First-principles data

- VKCs2Br6 in Fm-3m, no. 225, FM: MS2 (remark: doubtful: the average over energy may be far from the value at the Fermi level itself, and can even change the other way) density of states within about 0.4 eV of the Fermi level 0.415 states/eV per atom
- Ba2ZnPBi in Cmc21: DFT-PBEsol volume 31.5 Å³/atom
- ordered PbCdS0.5Se1.5 in R3m, no. 160: DFT (r2SCAN) hole mass (harmonic mean over directions) 0.701 m_e
- AlLu3O6 in Cmc21, no. 36, biaxially strained by +3.6% in the (100) plane: hybrid DFT (HSE06) calculated smallest direct gap 5.686 eV, energy relative to the unstrained cell 31.86 meV/atom, mean in-plane stress, positive in tension 10.97 GPa
- ReW2S6 in P-6m2, no. 187: HSE06+D3(BJ) (remark: doubtful: it includes the strain energy of another functional's geometry) energy of formation -0.78 eV/atom
- NbCu3S3Se in R3m, no. 160: DFT (r2SCAN) hole mass (harmonic mean over directions) 0.742 m_e
- PbCr2MnSe6 in R3, no. 146: rSCAN net moment 0.90 μB/atom
- Al2Se3S2 in Cm, no. 8: HSE06+D3(BJ) calculated smallest direct gap 2.203 eV